Calculated properties

## LiAlCl4 in I-4
r2SCAN results
high-frequency dielectric constant ε∞: 2.46